Calculated properties

freestanding (101)-oriented tetragonal ZrO2 (P42/nmc) thin film with a thickness of 6 cation layers, indexed on a 3.6 × 3.6 × 5.2 Å cell, with 2 H2O taken up on each face, doped with 1 Ti for Zr per 45 Å² cell, dopants in the second cation layer; r²SCAN on r²SCAN+rVV10 geometries (remark: not checked against measurements); solution energy relative to rutile TiO2 and monoclinic ZrO2: 0.233 eV per Ti
freestanding (101)-oriented tetragonal Hf0.5Zr0.5O2 (P42/nmc) thin film with a thickness of 6 cation layers, indexed on a 3.6 × 3.6 × 5.2 Å cell, Hf and Zr in alternate planes, with 2 H2O taken up on each face, doped with 1 Ti for Hf per 45 Å² cell, dopants in the second cation layer at the face with the higher vacuum level before doping; r²SCAN on r²SCAN+rVV10 geometries (remark: not checked against measurements); solution energy relative to rutile TiO2 and monoclinic HfO2: 0.006 eV per Ti